Simulation summary

[PET-MAD-S 1.6 (machine-learned potential)] F3Pb (space group Fm-3m): formation energy = -2.30 eV per atom
[N12] MoTa4W (space group P4/mmm) (remark: doubtful: it includes the strain energy of another functional's geometry): formation energy = -0.11 eV per atom
[r²SCAN+SOC] ScNbGe (space group I4/mmm): formation energy = -0.71 eV per atom
[GGA-PBEsol] Al2B2Mn3 (space group Cmmm) (remark: doubtful): formation energy = -0.45 eV per atom
[GGA-PBEsol] Mg2Hg4S2Te3Se (space group Cm): formation energy = -0.48 eV per atom
[rSCAN] O4SiZn2 (space group P-3m1) (remark: doubtful: it includes the strain energy of another functional's geometry): formation energy = -2.17 eV per atom [experiment: O4SiZn2 (R-3): formation enthalpy = -1636.7 kJ/mol (298 K)]
[GGA-PBEsol] InN4Sc3 (space group Pmmn): formation energy = -1.49 eV per atom
[LAK] Si2Te3 (space group P-31m) (remark: doubtful: it includes the strain energy of another functional's geometry): formation energy = 0.14 eV per atom [experiment: Si2Te3 (P-31c): formation enthalpy = -18.3 kcal/mol (mass spectrometry of vapour)]